Calculated properties

[PBE0-D3(BJ) on r²SCAN+rVV10 geometries] non-crystalline GeS2, reaction Ge-S + HBr → Ge-Br + H-S of one molecule with one Ge-S bond, mean from a sample of 3 typical bonds (remark: barely checked against measurements; a learned potential made the glass; probably about 0.2 eV too low, to judge by coupled cluster on molecules): transition-state energy relative to the gas-phase molecule and pristine glass = 0.83 eV, barrier height from the molecule's lowest-energy configuration adjacent to the bond = 1.01 eV